DFT results

orthorhombic BiPd$_{4}$Se in Imma
functional: r2SCAN
imaginary dielectric function ε$_{2}$ (interband only) at 3 eV: 13
imaginary dielectric function ε$_{2}$ (interband only) at 5 eV: 6.8

tetragonal Al$_{4}$Ca$_{2}$CuGe$_{2}$ in I4/mmm
functional: r2SCAN
remark: metallic, and in good metals electrons carry most of the heat
Pugh's ratio B/G: 1.56
longitudinal wave speed c$_{L}$: 5.81 km/s
shear sound velocity: 3.41 km/s
Debye-averaged speed of sound: 3.78 km/s
characteristic Debye temperature Θ: 419 K
minimum phonon thermal conductivity: 0.97 W m⁻¹ K⁻¹

monoclinic AsGePt in P2$_{1}$/c
functional: r2SCAN
energy above the convex hull: 0.0 meV per atom
cohesive energy per atom: 4.62 eV/atom
calculated density: 10.4 g/cc
formation energy with SOC: -0.464 eV/atom

tetragonal PbSiTe$_{4}$Tl$_{2}$ in I-42m
functional: r2SCAN + SOC
SOC-induced valence-band spin splitting: 0.00 meV
CB spin splitting: 0.00 meV

rhombohedral GaSeSn in R-3m, Mössbauer signal from 119Sn nuclei
functional: r2SCAN+rVV10
δ(Sn) relative to CaSnO$_{3}$ or SnO$_{2}$: 1.91 mm/s
QS(Sn): -0.05 mm/s

orthorhombic AlGe$_{3}$La$_{2}$ in Imm2
functional: r2SCAN
Al-site V$_{zz}$: -0.86 ×10²¹ V/m²
EFG asymmetry (Al): 0.73
modulus of the aluminum nuclear quadrupole coupling e²Qq/h: 3.05 MHz
highest NQR transition frequency for Al: 0.842 MHz

monoclinic Li$_{3}$MnNbO$_{6}$ in C2
functional: r2SCAN+U
magnetization: 0.32 T

kappa-phase BMo$_{4}$Zr$_{9}$
functional: r2SCAN
CIELAB lightness L*: 81
redness (a*): 0.00
yellowness (b*): 0.00
chroma C*: 1

triclinic CaCuO$_{8}$W$_{2}$ in P-1
functional: r2SCAN
energy separation to the next valence band of the same spin: 0.25 eV

BaCuAl in P213
functional: r2SCAN
K$_{0}$: 42 GPa

orthorhombic Ba$_{2}$Pt$_{3}$Zn in Pmm2
functional: r2SCAN
R at λ = 450 nm: 45 %
R at λ = 550 nm: 43 %
R at λ = 633 nm: 43 %
R at λ = 650 nm: 42 %

orthorhombic O$_{6}$PaU$_{2}$ in Immm
functional: r2SCAN+U
atomic volume: 13.7 Å^3/atom

cubic GaLiNiZr in F-43m
functional: r2SCAN
shortest Li–Ga distance: 2.63 Å
shortest Li–Zr distance: 2.63 Å
shortest Zr–Ni distance: 2.63 Å

trigonal ordered Mg$_{0.2}$Zn$_{0.8}$Te in P3m1
functional: r2SCAN+rVV10
DOS effective mass m$_{d}$* of the conduction band: 0.14 m_0
effective density of states at the conduction band edge at 300 K: 1.3e+18 per cm³
energy distance from the lowest conduction band to the next: 0.04 eV
effective hole mass: 0.96 m_0
valence band DOS mass: 1.3 m_0
valence band effective density of states N$_{v}$ at 300 K: 3.7e+19 per cm³

orthorhombic Ba$_{3}$S$_{4}$Sn in Pmm2
functional: r2SCAN+rVV10
Pugh's ratio B/G: 2.40
longitudinal wave speed c$_{L}$: 3.66 km/s
shear sound velocity: 1.89 km/s
Debye-averaged speed of sound: 2.12 km/s
characteristic Debye temperature Θ: 201 K
minimum phonon thermal conductivity: 0.42 W m⁻¹ K⁻¹

cubic Ag$_{4}$CaLa in F-43m
functional: r2SCAN
bare Drude plasma energy: 3.87 eV
position of the lowest plasmon resonance: 9.12 eV
plasmonic quality factor −ε$_{1}$/ε$_{2}$ at 633 nm: 0.87
solar absorptivity of the opaque material: 34 %
luminous transmittance T$_{lum}$ for a 10 nm thin film: 43 %
absorptive part ε$_{2}$ of the interband dielectric function averaged from 800 to 2500 nm: 45

triclinic CO$_{7}$SiY$_{2}$ in P-1
functional: GW (G0W0@r2SCAN)
calculated minimum direct band gap: 8.14 eV
QP weight at the VBM: 0.79
spectral weight of the quasiparticle peak at the CBM: 0.85
calculated electronic band gap E$_{g}$ with SOC included: 8.14 eV
calculated minimum vertical band gap in the presence of SOC: 8.14 eV

tetragonal CoCr$_{2}$Ir$_{9}$ in P4/mmm
functional: r2SCAN
atomic volume: 13.7 Å^3/atom

cubic CCo$_{6}$Mg$_{2}$ in Fm-3m
functional: HSE06
calculated energy band gap: 0.00 eV

trigonal Ba$_{3}$Fe$_{2}$O$_{9}$W in P-3m1
functional: r2SCAN+U
ab-plane hole mass: 1.2 m_0
m*$_{h}$,∥c: 2.6 m_0

monoclinic MoTaTi$_{4}$ in C2/m
functional: r2SCAN
mean Bader charge on titanium atoms: 0.78 e
mean Bader charge on tantalum atoms: -1.16 e
mean Bader charge on molybdenum atoms: -1.97 e

tetragonal AgAu$_{4}$Ca$_{2}$Ga$_{3}$ in P-4m2
functional: r2SCAN
mean Bader atomic volume of calcium: 14.6 Å3
mean Bader atomic volume of silver: 20.5 Å3
mean Bader atomic volume of gold: 26.6 Å3
mean Bader atomic volume of gallium: 16.9 Å3

rhombohedral Br$_{8}$CdK$_{3}$Rb$_{3}$ in R-3m
functional: r2SCAN+rVV10
shortest Cd–Br distance: 2.82 Å
shortest K–Br distance: 3.25 Å
shortest Rb–Br distance: 3.37 Å

MoNi2Si3 in Pmc21
functional: r2SCAN
Re ε$_{r}$ at 633 nm wavelength: 10
ε″(633 nm): 17